First-principles data

formula; system; theory; remark; asymptotic reaction energy (separated reactants to separated products) [eV]
threefold-coordinated Ge atom bonded to two Ge and one O, close to the Al₂O₃/Ge(001) interface; 0.9 Å into the Ge from interface 1, the upper (001) face of Ge against Al2O3, total charge 0, reaction: Ge• + HCl → Ge-Cl + H; LC-ωPBE; "one path at one site in one model; not checked against measurements"; 1.16
threefold-coordinated Si atom bonded to two Si and one O, close to the Al₂O₃/Si(001) interface; 0.6 Å into the Si from interface 1, the upper (001) face of Si against Al2O3, total charge 0, reaction: Si• + HF → Si-F + H; LC-ωPBE; "one path at one site in one model; not checked against measurements"; -0.01
a Si dangling bond (backed by one Ge, one O and one Si) near the interface of SiO2 on Si0.5Ge0.5(001) strained to Si; 0.7 Å into the Si0.5Ge0.5 from interface 2, total charge 0, reaction: Si• + HF → Si-F + H; HISS; "one path at one site in one model; an end point may not be fully relaxed; not checked against measurements"; 0.25
SiO2 on Si0.75Ge0.25(110) strained to Si; Si dangling bond (backed by three Si, a centre of the Pb family) near the interface, 0.9 Å into the Si0.75Ge0.25 from interface 1, total charge 0, reaction: Si• + HCl → Si-Cl + H; LC-ωPBE; "one path at one site in one model; not checked against measurements"; 0.68
undercoordinated Si atom with a dangling bond and bonds to one O and two Si near the dielectric-semiconductor interface in model 2 of the HfO₂/SiO₂/Si(001) stack; 0.5 Å into the Si from interface 1, the upper (001) face of Si against SiO2, total charge 0, reaction: Si• + H2 → Si-H + H; RPBE; "one path at one site in one model; the same calculation in HSE06 missed its lab check"; 1.08